Computed values

Ti (P63/mmc), Bi migration by the vacancy mechanism, on Ti's site, paired with a vacancy of Ti by r2SCAN -> magnetic moment of Bi in the lowest-energy state 0 Bohr magnetons, ΔV_rel (ground state) 0.4 Å³, shortest Bi-Ti distance in the lowest-energy state 2.90 angstrom
amorphous GaZnO_x (Ga/Zn = 1/2), O atom (bonded to 1 Ga and 2 Zn; 2.87 Å from the defect) at interstitial H (charge -1; as H on metal; nearest metals Zn at 1.7 Å, Ga at 1.8 Å, Ga at 2.7 Å, Zn at 2.8 Å and Zn at 3.0 Å) by LAK on r²SCAN geometries (remark: such values missed their lab check; a learned potential made the glass; usually not the lowest form at this charge; includes a lasting rearrangement of the glass) -> ¹⁷O quadrupolar coupling constant C_Q 3.94 MHz
the reaction C2H2* → CHC* + H* on Ru/Si-terminated CsCl-type RuSi(110) precovered with 9.3 SiCl per nm², 0.97 nm² cell by RPBE//rev-vdW-DF2 (remark: not checked against measurements; the surface itself rearranges; the layer rearranges into a lower form than its reference; an adsorbed state may be short-lived; the layer has a lower arrangement that the search missed; the products may have a lower form, or attract) -> reaction energy for separately adsorbed reactants and products 2.25 eV
HfO₂/Si(001) interface, added O atom (bonded to 1 Si at 1.60 Å and 1 Hf at 2.08 Å with an angle of 162°; 0.6 Å into the amorphous HfO2 from the interface) at a Si dangling bond (backed by three Si) with added O (charge -1; 0.1 Å into the amorphous HfO2 from the interface) in a stack by PBEsol ΔSCF on HSE06 geometries (remark: atoms' shifts narrowly missed their lab check; one small model of the interface) -> oxygen 1s binding energy minus its average over the interior of the amorphous HfO₂ lacking the defect -0.99 eV, O 1s core-level shift in the initial-state approximation, relative to the average for atoms inside the amorphous HfO₂ in the absence of the defect -0.80 eV, core-hole relaxation contribution to the O 1s chemical shift vs. the defect-free a-HfO₂ interior average -0.19 eV
Al(CH₃)₃ adsorbate on Al/Sc-terminated Al₃Sc(111) with a preadsorbed Me-amd density of 2.5 nm⁻², 2.03 nm² cell, Me-amd: N,N'-dimethylacetamidinate by optB88-vdW//rev-vdW-DF2 (remark: the same calculation in rev-vdW-DF2 missed its lab check on clean surfaces; the layer rearranges into a higher form than its reference, and a lower one may exist; the clean surface's cell may differ in width) -> change in adsorption energy relative to the clean surface (positive = weaker binding) -0.11 eV
Al(CH₃)₂Cl₂(ads) → Al(CH₃)Cl₂(ads) + CH₃(ads) on Ni₂Al₃(101̄1) with Al termination by r²SCAN+rVV10//rev-vdW-DF2 (remark: the same calculation in rev-vdW-DF2 missed its lab check) -> reaction barrier measured from the adsorbed reactant 0.39 eV
a free-standing (111) film of 6 cation layers cut from monoclinic (P21/c) ZrO2, bare, doped with 1 Ge for Zr per 49 Å² cell, dopants in the outermost cation layer by one-shot HSE06 on r²SCAN+rVV10 orbitals and geometries (remark: not checked against measurements; includes a lasting rearrangement of the host; the k-mesh can miss a band edge) -> ionization energy of the surface near the dopants 8.12 eV, ionisation potential of the surface furthest from the dopants 7.72 eV, electron affinity χ on the dopant side 2.87 eV, electron affinity Eea of the film face away from the dopants 2.47 eV, theoretical energy gap (counting any surface states) 5.2 eV
gas-phase dissociative ionization e⁻ + BMe2(Me-amd) → BMe(Me-amd) + CH3⁺ + 2 e⁻, Me-amd: N,N'-dimethylacetamidinato by CCSD(T)//ωB97X-D3(BJ) (remark: not checked against measurements) -> reaction threshold energy from thermochemistry at 0 K 13.26 eV
amorphous InGaO_x (In/Ga = 1/5), O atom (bonded to 3 Ga at 1.81 to 1.94 Å) (the lower in coupling of 2 such), pristine, quenched model 3 by r2SCAN (remark: such values missed their lab check; a learned potential made the glass) -> ¹⁷O quadrupolar coupling constant C_Q 4.20 MHz, quadrupolar asymmetry 0.78
the reaction CH3CH2OH* → CH2CH2OH* + H* on Ir(111) precovered with 1.9 (MeCp) per nm², 1.61 nm² cell by rev-vdW-DF2 (remark: this method missed its lab check on clean surfaces' barriers) -> reaction barrier measured from the adsorbed reactant 0.83 eV, ETS − E(separately adsorbed products) 0.95 eV
titanium carbosilicide (P6₃/mmc, no. 194), vacancy-mediated tin diffusion, Si-site substitutional–vacancy pair, vacancy also on the Si site by RPBE on r²SCAN geometries (remark: not checked against measurements; activation energies built on it missed their lab check) -> Em in the (001) plane 0.81 eV, E_saddle,max (solute hops) − E_min (solute–vacancy pair) 0.81 eV
a-Si₂N₂O (1.7 NH₂ nm⁻², 3.4 OH nm⁻², 3.4 NH nm⁻²), etch step (*O)SiF3 + HCl(g) → *OH + SiClF3(g) (HCl breaking the last Si-O back bond; once the site has reacted with 2 HF; the site also has a dative bond to *NH2), at the Si that loses its 1.77 Å bond, starting from F at 1.64, 1.64, 1.67 Å, N at 1.75 Å and O at 1.77 Å, 1.18 nm² surface cell by r²SCAN+rVV10 (remark: this method missed its lab check on barriers; a higher saddle may lie on the way; a proton is already shared or passed in the adsorbed state; its edge-sharing tetrahedra may be unusually reactive; one patch of a glass that a learned potential made; one site of one small amorphous model; other bonds change too; the reference surface relaxed to a lower form; the surface is metastable, as it has a lower form) -> Ea (from the adsorbed state) 2.94 eV
gaseous Si(SiCl3), name: (trichlorosilyl)silicon by binary-encounter-Bethe (BEB) theory on G0W0 levels//ωB97X-D3(BJ) (remark: not checked against measurements) -> energy of the electron-impact ionisation cross-section maximum 62 eV
the reaction AlH3Cl* → AlH2Cl* + H* on Al-terminated NiAl(100) by rev-vdW-DF2 (remark: this method puts whole depositions too far uphill) -> reaction energy for separately adsorbed reactants and products 0.01 eV
clean AlAs(001)-c(4×4)β, neutral Ga atom on Al's site, 1.28 nm² cell by r²SCAN+rVV10 (remark: this method missed its lab check) -> segregation energy from the ninth to the third atomic layer (negative if favourable) -0.10 eV, segregation energy from the ninth to the fifth atomic layer (negative if favorable) -0.01 eV, ΔE(9→7) for segregation between atomic layers (negative if favourable) 0.00 eV
bare amorphous InGaZnO₄, band of the rock of CH3 bonded to Al (mixed with the Al-C stretch of CH3 bonded to Al; the 3rd highest in wavenumber of 4 such; one mode per cell) at the reacting site before the step AlMe2* → AlMe* + Me* (earlier: AlMe3 monomer dissociates at its bond to Me), 1.2 nm² supercell by r²SCAN+rVV10 (remark: such values missed their lab check in r2SCAN+rVV10; one small patch, and a learned potential made the glass) -> harmonic frequency 624 cm^-1
dissociation of adsorbed BHBr₂ into adsorbed BBr₂ and H on W(110) by RPBE//rev-vdW-DF2 (remark: not checked against measurements) -> reaction energy for separately adsorbed reactants and products -0.04 eV
interstitial Sn in amorphous W₆₄B₂₀N₁₆, geometry-optimized from the largest cavities, site average by r2SCAN (remark: not checked against measurements; a learned potential made the glass; an estimate, as the glass settled further at some sites) -> solution energy referenced to bulk Sn 1.82 eV
OH-terminated α-Al₂O₃(0001) with 15.3 bridging OH nm⁻², band of the antisymmetric C-H stretch of CH3 bonded to Si (6 modes per cell) at the reacting site before the step O-SiMe3* + Al2Me6 → O-Al2Me5* + SiMe4 (earlier: SiMe3(NMe2) binds at O-H and loses NMe2 as HNMe2), 1.4 nm² supercell by rev-vdW-DF2 (remark: such values missed their lab check in r2SCAN+rVV10) -> intensity-weighted ⟨ν̃_harm⟩ 2997 cm^-1
GeO₂ on (001) germanium (model 2), Ge atom (bonded to 3 Ge at 2.55 to 2.64 Å; 0.0 Å from the defect's centre; 0.3 Å into the amorphous GeO2 from the interface) at a Ge dangling bond (backed by three Ge) (charge -1; 0.3 Å into the amorphous GeO2 from the interface) in a stack by HSE06 ΔSCF (remark: atoms' shifts narrowly missed their lab check; one small model of the interface) -> Ge 2p binding energy shift with respect to the same atom without the defect -1.02 eV
clean Si(001)-(2×1) surface, εxx = εyy = +3.0%, neutral Bi atom on Si's site, surface cell area 2.51 nm² by rev-vdW-DF2//r²SCAN+rVV10 (remark: r2SCAN+rVV10 missed its lab check; a bare dimer is flat rather than buckled in some state; a structure isn't fully relaxed; on this stretched face a flat dimer may be lower; the reference has a trapped carrier, so it depends on that one's depth) -> segregation energy from the ninth to the top atomic layer, negative if favourable -1.88 eV
Cu(111) (clean surface), O atom (in C4CoO4; bonded to C; O-C 1.16 Å; one of 6 alike) of reacted Co2(CO)8 (split into 2 × C4CoO4 (on Cu)), surface coverage 1.14 nm⁻² by r²SCAN+rVV10 (remark: other products may be lower) -> height z (z = 0 at the top heavy atom of the adsorbate-free surface) 2.6 angstrom
Si vacancy near the interface of HfO₂/SiO₂ on (001)-oriented Si, on the Si side, 1.7 Å from interface 1 (SiO₂ on the top (001) face of Si), site with 4 Si nearest neighbors by TASK (remark: one site in one model; a nearby site is lower; a lower state of another sort isn't counted; the defect moves or rebonds away from this site; includes a wider rearrangement of the stack; the same calculation in HSE06 missed its lab check) -> thermodynamic charge-state transition energy (+1/0) from the top of the silicon valence band 0.08 eV
4H-carborundum, nearest-neighbor v_C–Si_C pair, both on k sites of C, spin moment 1 μB in charge state -1 and 0 μB in charge state -2 by HISS + one-dimensional multiphonon theory with HSE06 coupling (remark: the same atoms are lower as another defect; it has rearranged away from the named sites; the carrier changes its orbital on the way; one vibration describes it poorly; such values missed their lab check badly, and real capture can be far faster) -> direct multiphonon-emission cross section for conduction-band electron capture at room temperature, q = -1 8.9e-20 cm²